Calculated properties

| Crystal | Symmetry | System | Theory | Remark | Result |
|---|---|---|---|---|---|
| perovskite compound CdTiO3 | - | stress-free, space group Pna21, pseudocubic axes a ≤ b ≤ c | PBEsol on r²SCAN+rVV10 geometries | not checked against measurements | average cadmium Born charge along a 2.59 e; mean Cd BEC along b 2.59 e; mean Cd Born charge Z* parallel to the c axis 2.63 e; average titanium Born charge along a 6.94 e; mean Ti BEC along b 6.94 e; mean Ti Born charge Z* parallel to the c axis 6.62 e |
| the Σ51 (117)[1-10] symmetric tilt grain boundary in rock-salt HfN | - | - | LAK + Landauer transport | the same calculation in r2SCAN missed its lab check on pure metals' clean boundaries | area-normalized resistance 3.00 fΩ m²; electron reflection coefficient R (mean) 76.4 %; area-normalized Landauer conductance 0.2550 ×10¹⁵ S/m² |
| elementary step MoOCl4* + SiH3* → MoOCl3* + SiH3Cl* on Si-terminated tetragonal MoSi2(112) | - | - | harmonic transition-state theory on optB88-vdW//rev-vdW-DF2 | the same calculation in rev-vdW-DF2 missed its lab check on barriers; the path may rise further; only an estimate, as no saddle converged | log10 of the reverse rate coefficient in s⁻¹ per surface site at 300 °C, for unit coverages of the reacting species 5.4 |
| tetragonal (P42/nmc) ZrO2 with Er on 6.25% of the cation sites and compensating vacancies on 1.56% of the O sites | - | stress-free, one quasi-random Zr30Er2O63 cell | r²SCAN+rVV10 | - | unit-cell volume per cation site 33.66 Å^3 |
| single F-for-O substitution in an amorphous oxide with cation composition In:Ga:Zn = 1:3:6 | - | at an O site originally bonded to Ga at 1.87 Å, Ga at 1.95 Å, Zn at 1.99 Å, Zn at 2.33 Å | r²SCAN | a learned potential made the glass; not checked against measurements; one site in one model; in a larger cell the conduction band may take its electrons | (+1/-1) CTL below the CBM -0.63 eV |
| amorphous SiO2 with 4.1 OH/nm² | - | reaction O-H* + MoO2Cl2 → O-MoO2Cl* + HCl at a full inhibitor layer of butylphosphonic acid (bound by BuPO3H2 + OH* → PC4H10O3* + H2O; 3.4 per nm²), 1.45 nm² cell, gas at 10 Pa | transition-state theory on HSE06-D3(BJ)//r²SCAN+rVV10 | not checked against measurements; an unconfirmed saddle; one patch of a glass that a learned potential made; the slab has a lower form; with estimated vibrations | log10[k(400 °C)/s⁻¹] for the adsorbed precursor state reacting -2.8 |
| the gas-phase dissociative electron attachment e⁻ + TaF4(SMe) → TaF3(SMe)⁻ + F | - | - | B2GP-PLYP-D3(BJ)//ωB97X-D3(BJ) | not checked against measurements | thermochemical threshold Eth(0 K) 4.45 eV |
| hydrolysis of the Ge–O bond in the GeO2 cluster model Ge(OGeH3)(OH)2-OGeH3 by H2O in aqueous solution | - | 3 further explicit waters, in pure water, associative path | PBE0-D3(BJ)/SMD//B3LYP-D4 | this method missed its lab check; the change with temperature is unreliable | decadic logarithm of the Eyring–Polanyi rate per bond in s⁻¹ at 80 °C in neat water 2.2; decadic logarithm of the Eyring–Polanyi rate per bond in s⁻¹ at 160 °C in neat water 2.3 |
| amorphous Al2O3 with 7.2 OH groups/nm² | - | Cl atom (bonded to 3 F) of intact adsorbed ClF3, coverage 0.90 per nm² | r²SCAN ΔSCF on r²SCAN+rVV10 geometries | its lab check passed, but had no case like this; one small patch, and a learned potential made the glass; the surface is metastable, as it has a lower form; at best metastable, as a reacted form is lower; less sure, as electrons probably drifted into a level that the hole pulls down; functionals disagree widely | chlorine 2p3/2 ionisation energy referred to the adsorbate-free surface's vacuum level after calibration against a single measured line 209.46 eV |
| β-Si3N4(10-10) with 4.5 NH2 and 4.5 NH per nm² | - | etch step (*N)3Si(NH2) + HF(g) + HF(g) → (*N)3SiF + HF(g) + NH3(g) (HF replacing NH2, with a second HF as the proton's relay), 1.32 nm² cell | r²SCAN+rVV10 | - | slab valence band maximum (VBM) including surface states, relative to vacuum, before reaction -4.84 eV; pre-reaction lowest unoccupied energy level of the slab with respect to vacuum -0.72 eV; E_HOMO of the reacted slab (E_vac = 0, any gas product removed) -5.02 eV; lowest unoccupied orbital energy ε_LUMO of the slab relative to E_vac (post-step, any volatile product removed) -0.74 eV |
| H-terminated Ge(001)-(2×1) except at the reaction site | - | reaction GeH3* + H* → GeH2* + H2(g) (elimination from an adsorbed fragment; the group's H leaves with the other site's H) at the two atoms of one dimer (Ge-GeH3 and Ge-H), 2.56 nm² cell | r²SCAN+rVV10 | not checked against measurements; a lower path may exist; may be too high, as the path was followed without spin; the path's product lies well above the lowest | barrier for the back reaction of the adsorbed products 0.40 eV |
| amorphous ternary oxide containing indium and zinc in a mole ratio of 2 to 1 | - | In atom (with a share of the trapped electrons; neighbours O at 2.16, 2.17, 2.31 and 2.36 Å; nearest metal In at 3.04 Å; 2.89 Å from the defect) at interstitial H (charge -1; as a hydroxyl; nearest metals In at 2.3 Å, Zn at 2.3 Å, In at 2.4 Å, In at 2.5 Å and In at 2.9 Å) | HSE06 on r²SCAN geometries | such values missed their lab check, which had only other elements; a learned potential made the glass; it may ionize in a larger cell; metals trap two of the electrons, and in HSE06 such forms are almost never as stable as charge +1; includes a lasting rearrangement of the glass | ¹¹⁵In C_Q 229 MHz; asymmetry parameter of the nuclear quadrupole interaction 0.58 |
| Cu(iPr-amd) adsorbed on Al-terminated θ-CuAl2(001) | - | iPr-amd: N,N'-diisopropylacetamidinate | detailed balance with unit sticking on rev-vdW-DF2 | this method missed its lab check on binding energies | log10(k_des/s⁻¹) at 200 °C -25.0; log10(k_des/s⁻¹) at 300 °C -17.2; log10(k_des/s⁻¹) at 400 °C -11.7 |
| clean Si(001)-2×1 with a lateral cell of four dimers | - | reaction AsH3(g) → AsH2* + H* (dissociative adsorption) at the two atoms of one dimer (bare Si and bare Si), 1.18 nm² cell | rev-vdW-DF2//r²SCAN+rVV10 | r2SCAN+rVV10 missed its lab check on barriers | Ea (relative to the adsorbed state) 0.56 eV; transition-state energy relative to the separated reactants -0.29 eV; backward reaction barrier 2.00 eV |
| surface reaction AlHF2_ads → AlF2_ads + H_ads on single-crystal Mo(110) | - | - | optB88-vdW//rev-vdW-DF2 | the same calculation in rev-vdW-DF2 missed its lab check | apparent activation energy relative to the gas-phase reactant -2.36 eV |
| amorphous WO3 surface bearing 4.1 OH groups per square nanometer, a model of the native oxide on W metal | - | reaction RuCp2 → C10H9Ru* + H* (by C-H scission; RuCp2 = bis(cyclopentadienyl)ruthenium), 1.46 nm² cell | r²SCAN+rVV10 | one patch of a glass that a learned potential made | dTS(H–O) of the bond formed in the reaction 1.35 angstrom; dTS(C–W) of the bond formed in the reaction 2.23 angstrom; C–H separation at the saddle point for the bond that breaks 2.07 angstrom; lower bound on the magnitude of the imaginary vibrational frequency at the transition state 815 cm-1 |
| amorphous oxide with a metal composition of In:Ga:Zn = 1:1:4 | - | Zn atom (bonded to 4 O; 2.84 Å from the defect) at an O vacancy (charge 0; the missing O was bonded to 1 Ga and 3 Zn; nearest metals Zn at 1.5 Å, Ga at 1.6 Å, Zn at 2.2 Å, Zn at 2.6 Å and Zn at 2.8 Å) | r²SCAN | not checked against measurements; a learned potential made the glass; includes a lasting rearrangement of the glass; with the core hole its sign may differ | Zn 1s binding energy shift in the initial-state approximation, relative to the Zn mean in the pristine film 0.69 eV; defect-induced initial-state shift in the Zn 1s binding energy of the same atom 0.27 eV |
| initially bare Ag(111), after adsorbing 3.5 I per nm² | - | reaction I(g) → I(surface), 0.86 nm² cell | RPBE//r²SCAN+rVV10 | r2SCAN+rVV10 missed its lab check | mean reaction energy between zero coverage and this coverage -2.01 eV |
| 4H-SiC | P63mc | S on C's site, 4H polytype, charge +2, on the C site with 4 Si at 1.88 to 1.90 Å | r²SCAN | such values missed their lab check | initial-state C 1s core-level shift (CLS) in binding energy vs. pristine bulk, mean over 11 atoms 3.1 Å from the defect centre 0.95 eV |
| bare Ir(111) surface | - | Cl atom (in Cl2Ti; bonded to Ti, and to Ir of the surface) of the adsorbed product of the step TiCl3* → TiCl2* + Cl* (earlier: TiCl4 dissociates at its bond to Cl), coverage 0.98 per nm² | r²SCAN on r²SCAN+rVV10 geometries | the product may have lower forms | ground-state Bader charge of Cl -0.53 e; final-state Bader charge of Cl, including the core-hole charge -0.01 e; increase in the adsorbate's Bader electron population with the core hole (an overestimate of the charge transfer) 0.68 |
| amorphous HfO2 with 6.7 OH/nm² | - | reaction Ru(chd)(CO)3 → Ru(chd)(CO)2* + CO (Ru(chd)(CO)3 = tricarbonyl(1,3-cyclohexadiene)ruthenium), 1.19 nm² cell | r²SCAN+rVV10 | one patch of a glass that a learned potential made | newly formed Ru-O bond length in the product 2.35 angstrom |
| gaseous InMe2(OPh) | - | name: dimethyl(phenoxo)indium | ωB97M-V without VV10//ωB97X-D3(BJ) | - | molecular dipole moment 3.55 D |
| zinc-blende AlP | F-43m, no. 216 | yttrium-for-aluminum substitution (Y_Al), neutral, 1e20 defects/cm³ | r²SCAN + T-matrix and Boltzmann transport | this method missed its lab check | mean phonon relaxation rate due to defect scattering at 1 THz 0.82 ns⁻¹; mean phonon relaxation rate due to defect scattering at 1.5 THz 11 ns⁻¹; mean phonon relaxation rate due to defect scattering at 2 THz 480 ns⁻¹; mean phonon relaxation rate due to defect scattering at 3 THz 85 ns⁻¹; mean phonon relaxation rate due to defect scattering at 4 THz 100 ns⁻¹; mean phonon relaxation rate due to defect scattering at 6 THz 74 ns⁻¹ |
| yttrium aluminum garnet (Y3Al5O12) | - | sodium-for-aluminum substitution (Na_Al), on the 16a site with 6 O neighbours at a mean 1.92 Å | r²SCAN | a lower state may be missing | number of unpaired electrons per defect of charge -1 1; number of unpaired electrons per defect of charge -2 0.0 |